Within ωB97X-D3(BJ), gaseous W(NtBu)2(NMe2) (name: bis(tert-butylimido)(dimethylamido)tungsten) is found to have a min. W-N distance (centre to ligand) of 1.758 Å, a longest W(center)–N(ligand) distance of 1.959 Å, a minimum N-W-N angle of 117 ° and a largest nitrogen–tungsten–nitrogen bond angle of 118 °.
Within transition-state theory on CCSD(T)//PBE0-D3(BJ), the gas-phase reaction Ta(iPr)F4 → TaHF4 + propene (remark: not checked against measurements) is found to have a log10 of the high-pressure-limit rate constant in s⁻¹ at 200 °C of -3.2, a log10 of the high-pressure-limit rate constant in s⁻¹ at 300 °C of -0.5 and a log10 of the high-pressure-limit rate constant in s⁻¹ at 400 °C of 1.5.
Within transition-state theory on rev-vdW-DF2//r²SCAN+rVV10, SiH3Cl adsorbed on a-Si3N4 with an areal density of 4.3 per nm² for NH2 and 4.3 per nm² for NH (1.16 nm² supercell, gas pressure 10 Pa) (remark: not checked against measurements; one patch of a glass that a learned potential made; the slab has a lower form) is found to have a base-10 logarithm of the equilibrium fractional coverage of the intact adsorbate at 250 °C, without reactions of -6.1.
Within r²SCAN+rVV10, the initially clean (100) surface of cubic TaN after 5.2 N per nm² were each replaced by 3 Cl (cell area 0.77 nm²) (remark: a rebuilt layer, which a real surface needn't reach; r2SCAN+rVV10's magnetism here may be an artefact; the slab may be too thin; the starting surface has a lower form) is found to have a pre-modification mean Bader charge of surface Ta that becomes bonded to 1 added Cl of 1.94 e, an average Bader charge on surface Ta atoms with 1 added Cl, after surface modification of 1.97 e, an avg. Ta-N back bond length, surface before modification, intact bonds, surface Ta with 1 added Cl of 2.198 Å and an average backbond length to N after the modification for surface Ta bound to 1 of the added Cl (intact backbonds only) of 2.197 Å.